| crystal | space group | system | functional | result |
|---|---|---|---|---|
| Mg2Pt3Zn3 | Amm2 | - | DFT (r2SCAN) | theoretical density 11.24 g/cm³; mean distance to the closest neighbouring atom 2.654 Å; unit cell dimension a 2.821 Å; b-axis length 12.18 Å; length of lattice vector c 7.142 Å; average nearest-neighbor distance at the 12-coordinate Pt site 2.762 Å |
| ScNi4In | Cmmm | - | DFT (r2SCAN) | theoretical density 7.655 g/cm³; mean distance to the closest neighbouring atom 2.474 Å; unit cell dimension a 4.812 Å; b-axis length 8.759 Å; length of lattice vector c 4.061 Å; average nearest-neighbor distance at the 8-coordinate In site 2.565 Å |
| rubidium silver iridium chloride Rb2AgIrCl6 | P-3m1, no. 164 | - | hybrid DFT (HSE06) | theoretical density 3.782 g/cm³; mean distance to the closest neighbouring atom 2.611 Å; unit cell dimension a 7.110 Å; length of lattice vector c 6.856 Å; average nearest-neighbor distance at the 9-coordinate Rb site 3.512 Å |
| Ti-Ni compound TiNi2 | Fd-3m, no. 227 | uniaxial [001] strain of +1.6% | DFT (r2SCAN) | theoretical density 7.434 g/cm³; mean distance to the closest neighbouring atom 2.474 Å; shortest center-to-vertex distance in the Ni coordination polyhedron 2.338 Å; longest Ni bond length in the first coordination shell 2.363 Å; strain averaged over the two transverse directions -0.489 % |